Simulation summary

BaSrTi2O6 (BST50) (space group Fm-3m, #225), uniaxial strain ∥ [111]: -4.5% by rigid-ion Morse (force field) → E_strain 25.39 meV atom⁻¹, σ_uniaxial (tensile > 0) -14.59 GPa
Sn4S7Se (space group Pm, #6), uniaxial strain ∥ [100]: -3% by PBE+D3(BJ) → E_strain 7.533 meV atom⁻¹, σ_uniaxial (tensile > 0) -3.482 GPa